Computed values

Q: What does r²SCAN give for the Zr-Pt compound Zr<sub>3</sub>Pt<sub>5</sub> (P4/mmm, no. 123)?
A: The real relative permittivity (n² − k²) at 633 nm is 9.7 and the imaginary part of the relative permittivity at 633 nm is 12.

Task: estimate the r²SCAN result for the Ti-Ta-Ir compound Ti<sub>5</sub>TaIr<sub>6</sub> (Immm, no. 71).
Answer: real relative permittivity (n² − k²) at 633 nm 14 and imaginary part of the relative permittivity at 633 nm 32

Task: estimate the r²SCAN result for the Zr-Cu-Bi compound Zr<sub>6</sub>CuBi<sub>2</sub> (P-62m, no. 189).
Answer: real relative permittivity (n² − k²) at 633 nm 6.8 and imaginary part of the relative permittivity at 633 nm 21

Q: What does r²SCAN give for Ni<sub>6</sub>Sr<sub>3</sub>Si<sub>2</sub>P<sub>4</sub> (Immm, no. 71)?
A: The real relative permittivity (n² − k²) at 633 nm is -4.1 and the imaginary part of the relative permittivity at 633 nm is 9.5.

Q: What does r²SCAN give for the V-W compound V<sub>4</sub>W (R-3m, no. 166)?
A: The real relative permittivity (n² − k²) at 633 nm is 1.6 and the imaginary part of the relative permittivity at 633 nm is 24.

Task: estimate the r²SCAN result for lanthanum yttrium platinum germanide (LaYPt<sub>4</sub>Ge<sub>4</sub>) (P4mm, no. 99).
Answer: real relative permittivity (n² − k²) at 633 nm -4.2 and imaginary part of the relative permittivity at 633 nm 13

Task: estimate the r²SCAN result for the Zn-In-Ga compound ZnInGa<sub>6</sub> (P4/mmm, no. 123).
Answer: real relative permittivity (n² − k²) at 633 nm -58 and imaginary part of the relative permittivity at 633 nm 18

Task: estimate the r²SCAN result for yttrium rhodium palladium germanide (Y<sub>2</sub>Rh<sub>3</sub>PdGe<sub>4</sub>) (P-4m2, no. 115).
Answer: real relative permittivity (n² − k²) at 633 nm -4.4 and imaginary part of the relative permittivity at 633 nm 13

Task: estimate the r²SCAN result for tantalum nickel germanide (TaNi<sub>15</sub>Ge<sub>4</sub>) (P4/mmm, no. 123).
Answer: real relative permittivity (n² − k²) at 633 nm -12 and imaginary part of the relative permittivity at 633 nm 28

Q: What does r²SCAN give for the Hf-Zr-Ta-Sn compound HfZrTa<sub>2</sub>Sn<sub>2</sub> (I4mm, no. 107)?
A: The real relative permittivity (n² − k²) at 633 nm is 1.1 and the imaginary part of the relative permittivity at 633 nm is 21.

Q: What does r²SCAN give for Zr5AgIn4 (P4/mmm)?
A: The real relative permittivity (n² − k²) at 633 nm is 2.6 and the imaginary part of the relative permittivity at 633 nm is 16.

Q: What does r²SCAN give for Hf<sub>6</sub>C<sub>2</sub>ON<sub>3</sub> (C2/m, no. 12)?
A: The real relative permittivity (n² − k²) at 633 nm is -14 and the imaginary part of the relative permittivity at 633 nm is 8.4.